| Crystal | Space group | Case | Method | Remark | Result |
|---|---|---|---|---|---|
| RhNiF6 | #148 | substitutional Cu on the Ni site, 1 in 4 | DFT-r2SCAN | - | total spin moment per cell 11 Bohr magnetons; highest spin moment of any atom 1.824 Bohr magnetons |
| AgAlTe2 | I-42d | W substituting for Ag, 1 in 8 | TM | doubtful: a missing or small moment may come from starting with too little spin, or none | total spin moment per cell 1.001 Bohr magnetons; highest spin moment of any atom 0.481 Bohr magnetons |
| chalcopyrite cadmium silicon diarsenide | - | substitutional Mn on the Si site, 6.25% Mn | DFT-r2SCAN | - | total spin moment per cell 3 Bohr magnetons; highest spin moment of any atom 3.704 Bohr magnetons |
| h-yttrium indate | - | substitutional Pt on the In site, 1 in 6 | DFT-r2SCAN | - | total spin moment per cell 1 Bohr magnetons; highest spin moment of any atom 0.440 Bohr magnetons |
| trirutile zinc tantalate | - | substitutional Ni on the Zn site, 1 in 4 | TASK | - | total spin moment per cell 2.001 Bohr magnetons; highest spin moment of any atom 1.720 Bohr magnetons |
| MnCaSrSe3 | #63 | substitutional Cl on the Se site (6-fold site), 1 in 18 | r2SCAN+rVV10 | not the ground state | total spin moment per cell 29 Bohr magnetons; highest spin moment of any atom 4.273 Bohr magnetons |
| ramsdellite titania | #62 | substitutional P on the Ti site, 1 in 8 | DFT-r2SCAN | - | total spin moment per cell 1 Bohr magnetons; highest spin moment of any atom 0.511 Bohr magnetons |
| YScO4 | Cm | Dy substituting for Y, 1 in 4 | DFT-PBEsol | - | total spin moment per cell 5 Bohr magnetons; highest spin moment of any atom 4.828 Bohr magnetons |
| cubic rubidium magnesium trichloride | - | neutral Cl vacancy, 40-atom cell | mTASK | - | total spin moment per cell 1 Bohr magnetons; highest spin moment of any atom 0.031 Bohr magnetons |
| In3PAs2 | #186 | neutral P vacancy, 36-atom cell | SCAN0 | - | total spin moment per cell 1 Bohr magnetons; highest spin moment of any atom 0.094 Bohr magnetons |
| okayamalite (Ca2B2SiO7) | - | substitutional Bi on the Ca site, 1 in 8 | DFT-PBEsol | doubtful: the cell isn't fully relaxed | total spin moment per cell 1 Bohr magnetons; highest spin moment of any atom 0.208 Bohr magnetons |
| zinc-blende CdS | F-43m | Ti substituting for Cd, 1 in 16 | DFT-HSE06 | doubtful | total spin moment per cell 1.999 Bohr magnetons; highest spin moment of any atom 1.570 Bohr magnetons |
| Cd4S3Te | Pm | neutral Cd vacancy (site 2 of 4), 32-atom cell | DFT-PBEsol | doubtful | total spin moment per cell 0.107 Bohr magnetons; highest spin moment of any atom 0.014 Bohr magnetons |
| Pd2MnO6 | #162 | neutral Pd vacancy, 27-atom cell | DFT-PBEsol | - | total spin moment per cell 5 Bohr magnetons; highest spin moment of any atom 2.205 Bohr magnetons |
| Sn4TiS10 | #164 | substitutional In on the Sn site (site 2 of 2), 1 in 16 | rVV10 | doubtful | total spin moment per cell 0.953 Bohr magnetons |
| silicon dioxide | #182 | substitutional Sb on the Si site, 1 in 12 | rSCAN | - | total spin moment per cell 1 Bohr magnetons; highest spin moment of any atom 0.254 Bohr magnetons |
| Ba3Sb2P | #189 | neutral P vacancy, 36-atom cell | DFT-r2SCAN | doubtful: the moment doesn't fit the electron count, so bands are partly filled on this k-mesh | total spin moment per cell 0.750 Bohr magnetons; highest spin moment of any atom 0.025 Bohr magnetons |
| MgZn3O4 | C2/m | Ni substituting for Zn (site 2 of 2), 16.7% Ni | rMGGAC | - | total spin moment per cell 2 Bohr magnetons; highest spin moment of any atom 1.734 Bohr magnetons |
| Zn7SSe6 | #44 | neutral Zn vacancy (site 2 of 4), 28-atom cell | optB88-vdW | doubtful | total spin moment per cell 0.165 Bohr magnetons; highest spin moment of any atom 0.080 Bohr magnetons |
| FeK2GeTe4 | #121 | neutral Fe vacancy, 32-atom cell | DFT-r2SCAN | - | total spin moment per cell 14 Bohr magnetons; highest spin moment of any atom 3.695 Bohr magnetons |
| magnesium metasilicate ilmenite | - | substitutional Au on the Si site, 1 in 8 | r2SCAN+D3(BJ)-ATM | - | total spin moment per cell 1 Bohr magnetons; highest spin moment of any atom 0.382 Bohr magnetons |
| orthorhombic cadmium orthostannate | - | substitutional Rh on the Cd site, 1 in 8 | r2SCAN+D3(BJ)-ATM | - | total spin moment per cell 3 Bohr magnetons; highest spin moment of any atom 2.208 Bohr magnetons |
| MgGeNb2O8 | Cm | neutral Nb vacancy (site 1 of 2), 36-atom cell | vdW-DF-C09 | - | total spin moment per cell 5 Bohr magnetons; highest spin moment of any atom 1.149 Bohr magnetons |
| Sb2Se2Te | #160 | substitutional Ni on the Sb site (next to 3 Se and 3 Te), 1 in 14 | DD-PBE0 | doubtful | total spin moment per cell 3 Bohr magnetons |